With r²SCAN, we obtain for tetragonal Ti2TaMn3 (space group P4/mmm, no. 123) a site moments (Ti) of -0.55 μB and a site moments (Ta) of -0.17 μB.
Calculations on triclinic C12H28N6NiS2 (space group P-1, no. 2) with r²SCAN+rVV10 yield a site moments (Ni) of 1.59 μB.
Calculations on tetragonal AgAm5S8 (space group I-4, no. 82) with r²SCAN yield a site moments (Ag) of -0.06 μB.
Calculations on monoclinic RbNpVO6 (space group C2, no. 5) with r²SCAN+U yield a site moments (Np) of 0.81 μB.
Calculations on monoclinic NiRu2Rh2 (space group C2/c, no. 15) with r²SCAN yield a site moments (Ni) of 0.53 μB, a site moments (Ru) of 0.11 μB and a site moments (Rh) of 0.14 μB.
With r²SCAN+rVV10, we obtain for hexagonal Eu4OCl6 (space group P63mc, no. 186) a site moments (O) of -0.08 μB.
Calculations on orthorhombic Ce2HfVN5 (space group Cmc21, no. 36) with r²SCAN yield a site moments (V) of 0.52 μB.
Calculations on hexagonal CrTa3Se6 (space group P6322, no. 182) with r²SCAN yield a site moments (Cr) of 3.19 μB.